First-principles data

Q: What does HSE06 give for CaCu2AgZn2 [P-3m1, trigonal]?
A: The elastic constant C33 is 68.19 GPa, the elastic constant C44 is 26.06 GPa, the Poisson's ratio (Hill average) is 0.275, the longitudinal speed of sound in a polycrystal is 4.022 km/s, the transverse speed of sound in a polycrystal is 2.241 km/s and the elastic Debye temperature is 283.9 K.

Q: What does SevenNet-0 (machine-learned potential) give for ScHfSnN [P-6m2, hexagonal]?
A: The energy of formation is -1.21 eV per atom.

Q: What does r2SCAN+SOC give for iron thiogallate (FeGa2S4) [P-42m, tetragonal] (remark: not the ground state)?
A: The largest spin moment on one atom is 3.394 μB and the largest orbital moment on one atom, in size is 0.064 μB.

Task: estimate the optB88-vdW result for BiSbTe2Br2 [Pm, monoclinic].
Answer: mean electron mass 0.22 electron masses

Q: What does PET-OMAD-S (machine-learned potential) give for MgTl2SnS4 [I-42m, tetragonal]?
A: The shear modulus (Hill average) is 13.89 GPa, the Young's modulus (Hill average) is 36.30 GPa, the elastic constant C11 is 51.16 GPa, the elastic constant C12 is 14.61 GPa, the elastic constant C13 is 17.05 GPa and the elastic constant C33 is 90.96 GPa.

Q: What does PBEsol give for Mg2Pb4S3Se3 [Cm, monoclinic]?
A: The hole mass (harmonic mean over directions) is 0.506 m_e, the shear modulus (Hill average) is 28.76 GPa, the Young's modulus (Hill average) is 74.38 GPa, the Poisson's ratio (Hill average) is 0.293 and the longitudinal speed of sound in a polycrystal is 3.775 km/s.

Task: estimate the rev-vdW-DF2 result for PdAl2Se4 [P-42m].
Answer: calculated band gap 0.00 eV

Task: estimate the PET-OMAD-S (machine-learned potential) result for Na2BaSrSb2 [P-4m2, tetragonal].
Answer: bulk modulus 24 GPa

Q: What does PBEsol+SOC give for TaSi5C6 [P3m1, trigonal]?
A: The density of states within about 0.4 eV of the Fermi level is 0.179 states/eV per atom.

Q: What does r2SCAN give for Ag2Au2SnPbO4 [C2, monoclinic] (-0.5% biaxial strain in the (001) plane) (remark: doubtful)?
A: The mean electronic relative permittivity is 7.833 and the long-wavelength refractive index (mean over directions) is 2.799.

Q: What does PET-OMat-S (machine-learned potential) give for CuFeSb [P4/nmm, tetragonal]?
A: The shear modulus (Hill average) is 43.07 GPa, the Young's modulus (Hill average) is 111.8 GPa, the elastic constant C11 is 138.2 GPa, the elastic constant C12 is 87.08 GPa, the elastic constant C13 is 54.71 GPa and the elastic constant C33 is 160.7 GPa.

Q: What does optB88-vdW give for AlGa3Sb3P [R3m, rhombohedral]?
A: The shear modulus (Hill average) is 31.40 GPa, the Young's modulus (Hill average) is 77.84 GPa, the highest zone-centre vibration of the computed cell is 355.6 cm⁻¹, the energy of mixing from Ga4Sb3P and Al4Sb3P in the P-43m structure is 1.961 meV/atom, the Poisson's ratio (Hill average) is 0.239 and the Vickers hardness (empirical estimate) is 4.742 GPa.

Q: What does SG4 give for SrNiSeO6 [P312, trigonal] (at 2 GPa)?
A: The volume is 12.1 Å³ per atom.

Task: estimate the PET-OMat-S (machine-learned potential) result for NbPtNi4 [F-43m, cubic].
Answer: longitudinal speed of sound in a polycrystal 5.644 km/s, transverse speed of sound in a polycrystal 3.061 km/s and elastic Debye temperature 438.4 K

Q: What does r2SCAN give for TiTaZrAl5 [P4/mmm, tetragonal]?
A: The energy of formation is -0.40 eV per atom.

Q: What does PBEsol give for MnAlSi [Pnma, orthorhombic]?
A: The bulk modulus is 186 GPa.

Q: What does r2SCAN give for Ca2PtAuP2 [P-6m2, hexagonal] (+3% biaxial strain in the (001) plane)?
A: The strain normal to the (001) plane is -2.244 %.

Task: estimate the TM result for ScHf2Cu3 [P4/mmm, tetragonal] (remark: doubtful: the cell isn't fully relaxed).
Answer: volume 16.5 Å³ per atom

Q: What does r2SCAN give for Na2YBiTe3Se [Pm] (+2% biaxial strain in the (010) plane)?
A: The lattice constant a is 7.801 Å, the lattice constant b is 4.323 Å, the lattice constant c is 7.993 Å, the density is 5.244 g/cm³, the mean distance to the nearest neighbour is 3.040 Å and the shortest distance from Bi to its first shell of neighbours is 3.025 Å.

Task: estimate the r2SCAN+rVV10 result for VNi6Cd [P4/mmm, tetragonal].
Answer: energy of formation -0.07 eV per atom

Task: estimate the revM11 result for Mg2CdO3 [P-3m1, trigonal] (+1.6% biaxial strain in the (10-10) plane).
Answer: calculated band gap 9.25 eV

Q: What does OFR2 give for La5YAu4Zn2 [I4mm, tetragonal] (remark: doubtful: it includes the strain energy of another functional's geometry)?
A: The energy of formation is -0.64 eV per atom.

Q: What does HSE06 give for LiZnNO4 [I-4]?
A: The density is 3.417 g/cm³, the mean distance to the nearest neighbour is 1.531 Å, the lattice constant a is 4.669 Å, the lattice constant c is 6.703 Å and the mean distance from the N site to its 4 nearest neighbours is 1.360 Å.

Task: estimate the HSE06 result for CaY3Pt4Cd2 [C2, monoclinic].
Answer: density of states within about 0.2 eV of the Fermi level 0.436 states/eV per atom